{"formula": "TiGaO3", "sg": "P-31m, #162", "case": "ISPIN = 1", "xc": "r2SCAN+U", "mass density [g/cc]": 4.10}
{"formula": "Sc3BiO6", "sg": "P2_1/c, #14", "xc": "r2SCAN+rVV10", "mass density [g/cc]": 5.80, "energy relative to the most stable decomposition products [meV/atom]": 44, "cohesive energy [eV per atom]": 6.46}
{"formula": "Cu3Co2", "sg": "R-3m, #166", "xc": "DFT-r2SCAN", "mass density [g/cc]": 9.19, "cohesive energy [eV per atom]": 4.17, "DOS at EF [per eV per atom]": 0.434}
{"formula": "Fe12Bi14O39", "sg": "C2, #5", "xc": "r2SCAN+rVV10", "mass density [g/cc]": 7.54, "energy relative to the most stable decomposition products [meV/atom]": 91, "cohesive energy [eV per atom]": 4.60}
{"formula": "AlSr2S3", "sg": "P2/c, #13", "xc": "DFT-r2SCAN", "mass density [g/cc]": 3.08, "energy relative to the most stable decomposition products [meV/atom]": 122, "cohesive energy [eV per atom]": 4.58}
{"formula": "TiZr6ScB16", "sg": "P6/mmm, #191", "xc": "DFT-r2SCAN", "mass density [g/cc]": 5.60, "energy relative to the most stable decomposition products [meV/atom]": 9, "cohesive energy [eV per atom]": 6.96, "DOS at EF [per eV per atom]": 0.09}
{"formula": "Cu3BiFr2F11", "sg": "Pm, #6", "xc": "r2SCAN+U", "mass density [g/cc]": 6.09, "energy relative to the most stable decomposition products [meV/atom]": 19}
{"formula": "Zr2O6C", "sg": "P-1, #2", "xc": "r2SCAN+rVV10", "mass density [g/cc]": 4.28, "energy relative to the most stable decomposition products [meV/atom]": 39, "cohesive energy [eV per atom]": 7.04}